First-principles data

CsK3Cl8F4 in I4/mmm was studied in LAK (remark: doubtful: it includes the strain energy of another functional's geometry), where its heat of formation equals -1.60 eV atom⁻¹.
Within TM, ScIn2S4 in Imma (remark: doubtful: it includes the strain energy of another functional's geometry) is found to have a heat of formation of -1.05 eV atom⁻¹.
Within TM, CuZrPO5 in C2/c (remark: doubtful: it includes the strain energy of another functional's geometry) is found to have a heat of formation of -2.33 eV atom⁻¹.
Within DFT-r2SCAN, Y3Pd2Al7 in R-3m is found to have a heat of formation of -0.76 eV atom⁻¹.
Pd6Si in P4/mmm was studied in DFT-PBEsol, where its heat of formation equals -0.36 eV atom⁻¹.
In the lab, La3S4 (I-43d) shows a formation enthalpy of -401 kcal/mol (298 K). La3S4 in R-3m was studied in r2SCAN+rVV10, where its heat of formation equals -2.41 eV atom⁻¹.
Within DFT (LDA), Hf2ZrTiSi4 in Pm (remark: doubtful: it includes the strain energy of another functional's geometry) is found to have a heat of formation of -0.89 eV atom⁻¹.
CuAgNiSn2 in P3m1 was studied in RPA@r2SCAN, where its heat of formation equals -0.06 eV atom⁻¹.
Within DFT-PBEsol, ScRuAl5 in P4/mmm is found to have a heat of formation of -0.52 eV atom⁻¹.
Within RPA@r2SCAN, In3AlN3P in P3m1 is found to have a heat of formation of -0.23 eV atom⁻¹.
Within DFT-PBEsol, FeNiGa2 in P4/mmm is found to have a heat of formation of -0.29 eV atom⁻¹.
Within PET-OMat-S+D3(BJ) (machine-learned potential), Ga2ClBr5 in Pm is found to have a heat of formation of -1.05 eV atom⁻¹.
La2Pd4Pt2Si in C2/m was studied in vdW-DF3-opt2 (remark: doubtful: it includes the strain energy of another functional's geometry), where its heat of formation equals -0.89 eV atom⁻¹.
Within PET-MAD-S 1.6 (machine-learned potential), Sc2SnSe in Cmcm is found to have a heat of formation of -1.24 eV atom⁻¹.
CsCuF4 in P4/mmm was studied in MS-PBEl (remark: doubtful: it includes the strain energy of another functional's geometry), where its heat of formation equals -1.82 eV atom⁻¹.
Bi2Sb2STe5 in P2/m was studied in DFT-r2SCAN (remark: doubtful: it includes the strain energy of another functional's geometry), where its heat of formation equals -0.20 eV atom⁻¹.